Calculated properties

The band of the skeletal bend at CH bonded to two C and Ru (mixed with the bend of CH bonded to two C and Ru; skeletal bend at Ru bonded to five C and two O; the higher in wavenumber of 2 such; one mode per cell) at the reacting site before the step O-Ru(EtCp)* + N2H4 → O-Ru(NHNH2)* + EtCpH (earlier: Ru(EtCp)(dmpd) binds at O-H and loses dmpd as Hdmpd; dmpd = 2,4-dimethylpentadienyl) on Q³ α-cristobalite SiO2(101) surface (4.9 SiOH nm⁻²) (slab model with a cell area of 1.6 nm²) was studied in rev-vdW-DF2 (remark: such values missed their lab check in r2SCAN+rVV10), where its harmonic wavenumber equals 798 cm-1. Within binary-encounter-Bethe (BEB) theory on G0W0 levels//ωB97X-D3(BJ), gaseous MoCl4(OiPr) (name: tetrachloro(isopropoxo)molybdenum) (remark: not checked against measurements) is found to have a total electron-impact ionization cross section at 10 eV of 0.0585 Å², a total electron-impact ionization cross section at 12 eV of 0.826 Å², a total electron-impact ionization cross section at 15 eV of 4.11 Å², a total electron-impact ionization cross section at 20 eV of 10.9 Å², a total electron-impact ionization cross section at 30 eV of 20.1 Å² and a total electron-impact ionization cross section at 50 eV of 27.4 Å². Vacancy-mediated tungsten diffusion on the tantalum sublattice in rock salt tantalum carbide (path: the lowest for long-range travel) was studied in DFT-PBEsol (remark: a rival form or path lies close; not checked against measurements), where its migration barrier at a hydrostatic volume change of -1.5% equals 5.511 eV, its migration barrier at a hydrostatic volume change of +1.5% equals 5.046 eV, its migration barrier at -2% biaxial strain in the (001) plane in the most favourable orientation equals 5.427 eV, its migration barrier at +2% biaxial strain in the (001) plane in the most favourable orientation equals 4.325 eV, its migration barrier at -1% strain under uniaxial stress along [100] in the most favourable orientation equals 5.189 eV and its migration barrier at +1% strain under uniaxial stress along [100] in the most favourable orientation equals 5.075 eV. P on N's site next to a vacancy of N in wurtzite GaN (P63mc) (net spin 0 μB at charge +1 and 1 μB at charge 0, in a metastable form at charge +1) was studied in DD-r2SCAN (remark: from an extrapolated curve; such barriers missed their lab check, and real ones can be far lower), where its classical capture barrier from the configuration-coordinate curves (electron capture at charge +1) equals 0.00 eV. Within PBEsol ΔSCF on r2SCAN+rVV10 geometries, a surface Al atom (bonded to 3 N, and to C of the adsorbate; 1.9 Å below the adsorbate-free surface's top heavy atom) beside intact adsorbed SiMe3(NMe2) on AlN(0001), with three F for every four top Al atoms (coverage 1.00 per nm²) (remark: its lab check passed, but had no case like this; the slab has an unscreened polarization field; the slab's own field lowers the top's lines by roughly 0.55 eV against the substrate's; its calibration, in a metal, may not carry over; a bond of the surface opens) is found to have a core-level Al 2p3/2 binding energy (from the vacuum level of the adsorbate-free surface, calibrated to one measured line) of 80.16 eV. Sn on Ga's site next to a vacancy of Ga in InGaZnO4 (P2/m) (with its cations ordered, net spin 1 μB at charge +1 and 2 μB at charge 0, in a metastable form at charge +1) was studied in HISS (remark: may be a broken-symmetry spin state; one charge is never the lowest (negative U); the spin is unsure; this method missed its lab check), where its transition level above valence band (+1/0) equals 1.24 eV and its transition level below conduction band (+1/0) equals 2.80 eV. An O atom (bonded to 2 Ga and 1 Zn; 3.98 Å from the defect) at interstitial H (charge -1; as a hydroxyl; nearest metals Zn at 2.3 Å, Ga at 2.3 Å, In at 2.5 Å, Ga at 2.8 Å and Ga at 3.0 Å) in amorphous In-Ga-Zn oxide (In:Ga:Zn = 1:4:1) was studied in DFT-r2SCAN (remark: not checked against measurements; a learned potential made the glass; metals trap two of the electrons, and in HSE06 such forms are almost never as stable as charge +1; without the cell's charged background, about 0.2 eV higher per unit of positive charge; with the core hole its sign may differ), where its initial-state O 1s binding-energy shift (relative to its element's mean in the defect-free film) equals -0.15 eV and its initial-state O 1s binding-energy shift (relative to the same atom without the defect) equals -0.16 eV. Within DFT-HSE06, Bi on Si's site next to interstitial Si in diamond cubic Si (Fd-3m) (in its lowest form at each charge) is found to have a lowest principal value of the elastic dipole (positive if it expands the crystal) (charge 0) of 8.1 eV, a middle principal value of the elastic dipole (positive if it expands the crystal) (charge 0) of 9.6 eV and a highest principal value of the elastic dipole (positive if it expands the crystal) (charge 0) of 30.5 eV. C on Si's site next to N on C's site in 4H-SiC (P63mc) (4H polytype, charge 0, Cs symmetry, atom: the defect's C, with 3 C as neighbours) was studied in DFT-r2SCAN, where its on-site force constant (stiffest axis, with all other atoms held) equals 27.4 eV/Å², its on-site force constant (middle axis, with all other atoms held) equals 27.3 eV/Å² and its on-site force constant (softest axis, with all other atoms held) equals 9.91 eV/Å². The reaction Si-O + NH3 → Si-NH2 + H-O of one molecule with one Si-O bond in glassy HfSiO4 (single typical site: bond length 1.62 Å, Si under attack with 4 O neighbors, departing O with 2 Si neighbors and a bond angle of 138°) was studied in PBE0-D3(BJ) on r2SCAN+rVV10 geometries (remark: not checked against measurements; a learned potential made the glass; other bonds change too; the search is unsure in glasses with a metal), where its energy of the molecule beside the bond before it reacts (relative to the free gas and the empty glass) equals -0.19 eV. lone cesium atom on a free-standing one-layer 1T-HfSe2 membrane with two Se vacancies, one in each face and as near each other as possible (as adsorbed) was studied in r2SCAN+rVV10 (remark: the spin state depends on the k-mesh), where its Hirshfeld moment of Cs equals 0.06 μB and its net spin moment equals 3 μB. Within LAK on r2SCAN geometries, AlSb:C (F-43m, [C] = 1.1×10²¹ cm⁻³, 6.25% of the Al sublattice) (neutral dopants in a periodic supercell, lattice constants fixed at the undoped r2SCAN+rVV10 values, without SOC) (remark: not checked against measurements) is found to have a magnetic moment per dopant of 0.88 μB, a magnetic moment on C of 0.08 μB and a magnetic moment on C's neighbors of 0.31 μB. the cleavage of CH3N* into CH3* and N* on the Al/Cu-terminated (101) surface of θ-phase CuAl2 was studied in optB88-vdW//rev-vdW-DF2 (remark: the same calculation in rev-vdW-DF2 missed its lab check), where its activation barrier from the adsorbed reactant equals 1.88 eV. Within rev-vdW-DF2, Rh_3/m-ZrO2(-111) (clean surface) (lowest-energy structure found, unreacted with the surface) (remark: the same calculation in r2SCAN+rVV10 missed its lab check; rests on an intact structure that is metastable against reacting with the surface) is found to have a binding energy per atom against isolated adatoms (positive if bound) of 0.79 eV and an energy to detach one atom as an isolated adatom of 0.91 eV. Within HSE06-D3(BJ)//r2SCAN+rVV10 with a CCSD(T) cluster correction, the etch step (*Ge)(*Si)GeCl2 + Cl(g) → (*Ge)GeCl3 + *Si• (Cl• breaking the Ge-Si back bond, from the Ge side; once the site has reacted with 1 Cl2) on Si0.5Ge0.5(100)-(2×1) with its dimer atoms each bearing one Cl (at a site where one Ge atom starts bonded to Cl at 2.18, Cl at 2.27, Si at 2.44, Ge at 2.53 Å, 1.22 nm² cell) (remark: not checked against measurements; includes the strain of a crowded layer; one random arrangement of the alloy; the path was followed in a higher electronic state; without the halogen atom's spin-orbit coupling) is found to have a reaction energy (from the separated reactants to the product) of -2.03 eV. Within DFT-r2SCAN, substitutional Cu (for Al) at the Al3Sc(111)/Si-terminated cubic SiC(111) (3C) coincidence interface (preferred site, area per solute 1.16 nm², surface cell ratio 4:13, relative rotation 13.9°, residual SiC strain 4.1% / 4.1%) (remark: an idealized interface, with no sites tried inside the SiC) is found to have a shortest Cu-Si distance from the solute of 2.66 Å, a shortest Cu-Al distance from the solute of 2.66 Å, a shortest Cu-Sc distance from the solute of 2.73 Å, a shortest Cu-C distance from the solute of 3.54 Å, a Bader charge of the Cu solute of -0.80 e and a Hirshfeld magnetic moment of the Cu solute of 0.00 μB. the gas-phase abstraction by Cl from Al(N(CH3)2)3, giving Al(CH3NCH2)(N(CH3)2)2 + HCl was studied in ωB97M-V//ωB97X-D3(BJ), where its reaction enthalpy at 298 K equals -54.4 kJ/mol, its Gibbs energy of reaction at 100 °C and 1 bar equals -71.0 kJ/mol, its Gibbs energy of reaction at 200 °C and 1 bar equals -75.8 kJ/mol, its Gibbs energy of reaction at 300 °C and 1 bar equals -80.7 kJ/mol and its Gibbs energy of reaction at 400 °C and 1 bar equals -85.7 kJ/mol. F on O's site next to Mg on Al's site in alpha-Al2O3 (R-3c) (charge +1, spin 1/2, about C1 symmetry, nucleus: O with 3 Al at 1.88 to 2.08 Å and 1 Mg at 2.22 Å, with the most spin) was studied in r2SCAN on HSE06 geometries (remark: HSE06, which gave the structure, may spread the hole too far; in a test radical the isotropic part was over 25% off the all-electron value), where its isotropic ¹⁷O hyperfine coupling a equals -75.0 MHz and its axial ¹⁷O hyperfine coupling b (A∥ = a + 2b) equals -88.3 MHz. An I atom (bonded to 2 Ni of the surface) of reacted HfI4 (split into HfI2 (on Ni and Si), I (on Ni) and I (on Si)) on clean NiSi(010) (Pnma setting, b the shortest axis) (surface coverage 0.89 nm⁻²) was studied in r2SCAN on r2SCAN+rVV10 geometries (remark: the thin slab distorts; the surface is metastable, as it has a lower form; other products may be lower), where its Bader charge of I (ground state) equals -0.30 e, its Bader charge of I (with the core hole, counting its charge) equals 0.05 e and its adsorbate's gain of Bader electrons with the core hole (which overstates the charge transfer) equals 0.74. An O atom (neighbours Ga at 1.91 Å (which has 4 O), Ga at 1.98 Å (4 O), In at 2.19 Å (5 O), In at 2.26 Å (6 O); 2.0 Å from the defect) at an O vacancy (charge +2; the missing O was bonded to 1 In and 2 Ga; nearest metals Ga at 1.8 Å, In at 2.4 Å, Ga at 2.7 Å, Ga at 3.2 Å and In at 3.6 Å) in non-crystalline In–Ga–Zn oxide with [In]:[Ga]:[Zn] = 1:1:2 was studied in LAK ΔSCF on r2SCAN geometries (remark: not checked against measurements; a learned potential made the glass; without the cell's charged background, about 0.2 eV higher per unit of positive charge), where its core-level O 1s binding-energy shift (relative to its element's mean in the defect-free film) equals 1.02 eV. interstitial Cl in amorphous In-Zn oxide (In:Zn = 2:1) was studied in DFT-HSE06 (remark: a learned potential made the glass; not checked against measurements; a lower hop is often missed; one hop doesn't show how mobile it is), where its standard deviation over sites of the lowest single-hop barrier (charge -1, Cl moves to another place) equals 0.85 eV. A C atom (bonded to H and 2 C; one of 5 alike) of intact adsorbed aniline on pristine Cu(111) (surface coverage 1.14 nm⁻²) was studied in r2SCAN ΔSCF on r2SCAN+rVV10 geometries (remark: not checked against measurements), where its core-level C 1s binding-energy shift (relative to C bonded to H and 2 C in gaseous aniline, a mean over 5 such atoms, after adding the adsorbate-free surface's work function) equals -0.46 eV, its initial-state part of the C 1s shift (relative to C bonded to H and 2 C in gaseous aniline, a mean over 5 such atoms, after adding the adsorbate-free surface's work function) equals 1.94 eV and its final-state (screening) part of the C 1s shift (relative to C bonded to H and 2 C in gaseous aniline, a mean over 5 such atoms, after adding the adsorbate-free surface's work function) equals -2.40 eV. F on O's site next to Sr on Hf's site in HfO2 (Pca21) (in its lowest form at each charge) was studied in DFT-r2SCAN (remark: not checked against measurements), where its relaxation volume (charge -1, Fermi level at the valence band top) equals 13.3 Å³, its relaxation volume (charge -1, Fermi level at the conduction band bottom) equals 11.5 Å³, its slope of the formation energy with tensile biaxial strain in the (001) plane (charge -1, Fermi level at the valence band top) equals -233 meV/% and its slope of the formation energy with tensile strain under uniaxial stress along [100] (charge -1, Fermi level at the valence band top) equals -55 meV/%. An In atom (with a share of the trapped electrons; neighbours O at 2.16, 2.18, 2.19, 2.25 and 2.53 Å; nearest metal In at 2.85 Å; 3.92 Å from the defect) at interstitial H (charge -1; as a hydroxyl; nearest metals In at 2.6 Å, In at 2.7 Å, In at 2.8 Å, In at 3.5 Å and In at 3.6 Å) in non-crystalline In2O3 was studied in HSE06 on r2SCAN geometries (remark: such values missed their lab check, which had only other elements; a learned potential made the glass; the structure isn't a minimum in HSE06; it may ionize in a larger cell; metals trap two of the electrons, and in HSE06 such forms are almost never as stable as charge +1; includes a lasting rearrangement of the glass), where its quadrupole coupling C_Q of ¹¹⁵In equals -163 MHz and its field-gradient asymmetry η equals 0.83. Within detailed balance with unit sticking on RPBE//rev-vdW-DF2, Al(N(CH3)2)2Cl* on Al-terminated NiAl(100) (remark: the same calculation in rev-vdW-DF2 missed its lab check on binding energies) is found to have a log10 of the desorption rate constant in s⁻¹ (200 °C) of -0.2, a log10 of the desorption rate constant in s⁻¹ (300 °C) of 3.3 and a log10 of the desorption rate constant in s⁻¹ (400 °C) of 5.7. initially unpassivated cubic TaN(100) with hydrogen adsorbed to an areal density of 15.6 atoms/nm² (in-plane supercell area: 0.77 nm2) was studied in rev-vdW-DF2//r2SCAN+rVV10 (remark: a rebuilt layer, which a real surface needn't reach; r2SCAN+rVV10's magnetism here may be an artefact; the slab may be too thin; the starting surface has a lower form), where its work function equals 4.90 eV and its change in work function from the unmodified surface equals 1.39 eV. Within r2SCAN+rVV10, the etch step (*N)SiF3 + HF(g) + HF(g) → *NH + HF(g) + SiF4(g) (HF breaking the last Si-N back bond, with a second HF as the proton's relay; once the site has reacted with 2 HF) on a-Si3N4 (4.3 F nm⁻², 4.3 NH nm⁻²) (at the Si atom initially coordinated to three F at 1.57, 1.57 and 1.58 Å and one N at 1.68 Å, breaking the 1.68 Å bond, 1.16 nm² supercell) (remark: this method missed its lab check on barriers; a higher saddle may lie on the way; a proton is already shared or passed in the adsorbed state; its edge-sharing tetrahedra may be unusually reactive; one patch of a glass that a learned potential made; one site of one small amorphous model; the reference surface relaxed to a lower form; the surface is metastable, as it has a lower form) is found to have an activation barrier (from the adsorbed state) of 1.44 eV. Within DFT-r2SCAN, a Zn atom (bonded to 4 O at 1.93 to 2.05 Å) in non-crystalline In–Ga–Zn oxide with [In]:[Ga]:[Zn] = 3:1:1 (defect-free quenched configuration #7) (remark: such values missed their lab check; a learned potential made the glass) is found to have a quadrupole coupling C_Q of ⁶⁷Zn of -19.7 MHz and a field-gradient asymmetry η of 0.82. An O atom (bonded to 1 In and 2 Ga; 2.64 Å from the defect) at interstitial H (charge +1; as a hydroxyl; nearest metals Zn at 2.3 Å, Ga at 2.5 Å, Ga at 2.6 Å, In at 2.6 Å and In at 2.9 Å) in non-crystalline In–Ga–Zn oxide with [In]:[Ga]:[Zn] = 2:1:3 was studied in DFT-r2SCAN (remark: not checked against measurements; a learned potential made the glass; without the cell's charged background, about 0.2 eV higher per unit of positive charge; with the core hole its sign may differ), where its initial-state O 1s binding-energy shift (relative to its element's mean in the defect-free film) equals 0.02 eV and its initial-state O 1s binding-energy shift (relative to the same atom without the defect) equals 0.14 eV. Within ωB97M-V/SMD//B3LYP-D4, TS-4 in the aqueous HF2⁻ etching of SiGe, modelled as Si-Ge bond cleavage in the SiF3-Ge(GeH3)3 cluster (3 further explicit waters, etchant at 1 mol/L, associative path; at this point: H transfer) is found to have an intrinsic atomic orbital charge on the central Si of 2.10 e and an intrinsic atomic orbital charge on the leaving Ge of -0.30 e. The reaction Si-C + HBr → Si-Br + H-C of one molecule with one Si-C bond in non-crystalline silicon oxycarbide containing 9 atom % C but no H (simulation cell Si42C10O64) (one 1.97 Å bond chosen for a low-energy saddle point, first shell 2 O + 2 C around the attacked Si and 4 Si around the leaving C, whose remaining bonds make angles of 84°, 104° and 129° with that bond) was studied in rev-vdW-DF2 on r2SCAN+rVV10 geometries (remark: not checked against measurements; the glass is a bond-switching model), where its energy of the molecule beside the bond before it reacts (relative to the free gas and the empty glass) equals -0.21 eV. An O atom (bonded to 3 In and 1 Zn; 3.64 Å from the defect) at an O vacancy (charge +2; the missing O was bonded to 1 In, 1 Ga and 1 Zn; nearest metals Zn at 1.8 Å, Ga at 2.0 Å, In at 2.6 Å, In at 3.3 Å and In at 3.4 Å) in non-crystalline In–Ga–Zn oxide with [In]:[Ga]:[Zn] = 3:1:2 was studied in DFT-r2SCAN (remark: such values missed their lab check; a learned potential made the glass; the structure isn't a minimum in HSE06), where its quadrupole coupling C_Q of ¹⁷O equals 1.72 MHz and its field-gradient asymmetry η equals 0.63.